First-principles data

Ni₉Fe₂Mo in P4/mmm by DFT (r2SCAN) → molybdenum site moment 0.30 μB, iron site moment 3.24 μB